Simulation summary

When cubic silver vanadium sulfide AgV₄S₈ (No. 216) is calculated with r2SCAN, the Re ε_r at 633 nm wavelength is 3.5 and the imaginary permittivity ε″ at 633 nm is 11.
When TlSe-type InGaSe₂ is calculated with r2SCAN+rVV10, the mean atoms-in-molecules (AIM) basin volume for In is 25.4 Å³, the mean atoms-in-molecules (AIM) basin volume for Ga is 13.8 Å³ and the mean atoms-in-molecules (AIM) basin volume for Se is 30.6 Å³.
We ran r2SCAN on monoclinic Au-Zn-Al compound Au₅ZnAl₂ (No. 15) and found that its cell volume per atom is 17.6 Å³/atom.
When tetragonal W-Fe-Pd compound WFePd₄ (No. 123) is calculated with r2SCAN, the Fe spin moment magnitude (with SOC) is 3.36 Bohr magnetons.
When Pd7Bi2SbAs2 (I4/mmm) is calculated with r2SCAN, the As 4p partial density of states at the Fermi level per eV per As atom is 0.55.
We ran r2SCAN+U+rVV10 on monoclinic calcium manganese iodide CaMnI₄ (No. 12) and found that its magnetic moment per atom is 0.00 μB/atom.
We ran r2SCAN on Ce5B2N6 (C2/m) and found that its magnetic moment per atom is 0.31 μB/atom.
When tetragonal Sr-Pd-Au-In compound SrPdAu₄In (No. 119) is calculated with r2SCAN, the average Sr Bader charge is 1.47 e, the average Pd Bader charge is -0.19 e, the average Au Bader charge is -0.52 e and the average In Bader charge is 0.79 e.
We ran r2SCAN on trigonal potassium iron aluminum hydride KFeAlH₆ (No. 149) and found that its valence-band separation E_v1 − E_v2 is 0.14 eV.
When HfTiSn (P63/mmc) is calculated with r2SCAN, the 5d orbital population per Hf atom (occupied states) is 3.2, the band center ε_5d − E_F of occupied Hf states is -1.82 eV, the 3d orbital population per Ti atom (occupied states) is 3.0, the band center ε_3d − E_F of occupied Ti states is -1.48 eV, the 5s orbital population per Sn atom (occupied states) is 1.3 and the band center ε_5s − E_F of occupied Sn states is -8.37 eV.
We ran r2SCAN on monoclinic potassium mercury beryllium fluoride KHgBe₂F₈ (No. 12) and found that its electron effective mass is 17.00 m_0.
When tetragonal Hf-Co-Ir compound Hf₂Co₂Ir (No. 127) is calculated with r2SCAN, the Co NQCC (absolute value) is 32.0 MHz and the maximum cobalt nuclear quadrupole resonance (NQR) frequency is 6.54 MHz.
In the lab, MgO (periclase, Fm-3m) shows a formation enthalpy of -601.7 kJ/mol (298 K, coarse crystals). When orthorhombic magnesium oxide MgO (No. 72) is calculated with r2SCAN, the formation energy per atom is -2.88 eV per atom.
We ran r2SCAN on rhombohedral potassium zinc fluoride K₆ZnF₁₂ (No. 148) and found that its formation energy per atom is -2.30 eV per atom.
We ran r2SCAN + spin-orbit coupling on monoclinic C₁₆H₁₈O₄ (No. 14) and found that its r2SCAN E_g w/ SOC is 3.60 eV.
When tetragonal Ba-La-Mg compound Ba₂LaMg (No. 99) is calculated with r2SCAN, the magnetic moment at the La site is 0.20 Bohr magnetons and the magnetic moment at the Mg site is -0.08 Bohr magnetons.